We ran r2SCAN+rVV10 on Sr in place of Hf at the 180° domain wall on (100) in polar orthorhombic (Pca21) HfO2 (with the tetragonal pattern reversed and the polar layers in register, charge -2, defect at (0, 0, 0) of the non-polar parent's cell, one defect per 51 Å² of wall, wall moving with oxygen crossing the cation plane) (remark: not checked against measurements) and found that its pristine-wall migration barrier for the same area of wall is 0.097 eV.
When V_O at the 180° (100) DW in polar o-phase HfO2 (Pca2_1) (tetragonal order retained and polar layers in registry across the DW, defect charge 0, site (0.25, 0.75, 0.25) of the nonpolar reference cell, O site coordination 3, 1 defect/51 Å² of DW, DW propagation by intra-tetrahedral O displacement) is calculated with r2SCAN on r2SCAN+rVV10 geometries (remark: not checked against measurements; depends on the cell's width), the pristine-wall migration barrier for the same area of wall is 0.321 eV.
When calcium on the lithium sublattice at the 180-degree (11-20) domain wall in R3c-phase LiNbO3 (Y wall, defect charge +1 e, site (0.25, 0.25, 0.25) of the paraelectric rhombohedral parent cell, A_wall = 82 Å² per defect) is calculated with HSE06 on r2SCAN+rVV10 geometries (remark: not checked against measurements), the pristine-wall migration barrier for the same area of wall is 0.219 eV.
We ran LDA on r2SCAN+rVV10 geometries on a vacancy of O at the 180° domain wall on (10-10) in wurtzite ZnO (the zigzag inversion boundary IDB*, charge +2, one defect per 201 Å² of wall, wall moving held flat) (remark: not checked against measurements) and found that its pristine-wall migration barrier for the same area of wall is 3.099 eV.
We ran r2SCAN+rVV10 on substitutional Ta on the Ga site at the 180° domain wall lying in the (10-10) plane of wurtzite GaN (IDB* boundary (zigzag), defect carrying charge +2, sheet density of one defect per 99 Å², wall translated with a flat profile) (remark: not checked against measurements) and found that its pristine-wall migration barrier for the same area of wall is 3.439 eV.
We ran r2SCAN on r2SCAN+rVV10 geometries on Al_Zr–V_O pair at the 180° (010) DW in polar o-phase ZrO2 (Pca2_1) (with tetragonal displacements inverted across the wall and no slip of the polar layers, giving local Pbca order, defect associate of charge +1 occupying (0, 0, 0) and (0.25, -0.25, -0.25) in reduced coordinates of the nonpolar parent, 3-fold oxygen site, 54 Å² of wall per associate, wall motion taking oxygen across the cation plane) (remark: not checked against measurements) and found that its pristine-wall migration barrier for the same area of wall is 0.688 eV.
We ran PBEsol on r2SCAN+rVV10 geometries on a vacancy of O at the 180° domain wall on (110) in polar orthorhombic (Pca21) Hf0.5Zr0.5O2 (with the tetragonal pattern reversed and the polar layers in register, cations ordered in planes that alternate along c, charge +2, defect at (0.25, 0.75, 0.25) of the non-polar parent's cell, 3-fold O site, one defect per 74 Å² of wall, wall moving with oxygen crossing the cation plane) (remark: not checked against measurements; depends on the cell's width) and found that its pristine-wall migration barrier for the same area of wall is 0.256 eV.
When substitutional Be on the Al site at the 180° domain wall lying in the (10-10) plane of wurtzite AlN (IDB* boundary (zigzag), defect carrying charge -1, sheet density of one defect per 93 Å², wall translated with a flat profile) is calculated with r2SCAN on r2SCAN+rVV10 geometries (remark: not checked against measurements), the pristine-wall migration barrier for the same area of wall is 3.110 eV.
When Sm dopant on the Hf site at the 180° (010) domain wall in orthorhombic Pca2_1 Hf0.5Zr0.5O2 (Pbca-like wall with tetragonal mode reversed and polar layers in registry, layered cation order along c, q = -1, defect at (0, 0, 0) in the nonpolar parent cell, one defect per 53 Å² of wall, wall motion with O passing through the cation plane) is calculated with PBEsol on r2SCAN+rVV10 geometries (remark: not checked against measurements), the pristine-wall migration barrier for the same area of wall is 0.729 eV.
When V_O at the 180° (100) DW in polar o-phase ZrO2 (Pca2_1) (with the tetragonal pattern reversed and the polar layers in register, charge 0, defect at (0.25, 0.75, 0.25) of the non-polar parent's cell, 3-fold O site, one defect per 51 Å² of wall, wall moving with oxygen crossing the cation plane) is calculated with PBEsol on r2SCAN+rVV10 geometries (remark: not checked against measurements), the pristine-wall migration barrier for the same area of wall is 0.086 eV.
When Al_Hf–V_O pair at the 180° (100) DW in polar o-phase HfO2 (Pca2_1) (tetragonal mode preserved across the wall, polar layers in registry, charge state +1, defect pair at (0, 0, 0) and (0.25, -0.25, 0.25) in the nonpolar parent cell, 3-fold coordinated O site, one pair per 51 Å² of wall, wall motion with O remaining inside its cation tetrahedron) is calculated with r2SCAN+rVV10 (remark: not checked against measurements; depends on the cell's width), the pristine-wall migration barrier for the same area of wall is 0.308 eV.
When Fe in place of Ti paired with a vacancy of O at the 180° domain wall on (100) in tetragonal PbTiO3 (with a and b clamped to SrTiO3, charge +1, defect at (0.5, 0.5, 0.5) and (0.5, 0.5, 0) of the non-polar parent's cell, one defect per 65 Å² of wall, wall moving held flat) is calculated with LDA on r2SCAN+rVV10 geometries (remark: not checked against measurements; may not be converged with the cell's length), the pristine-wall migration barrier for the same area of wall is 0.360 eV.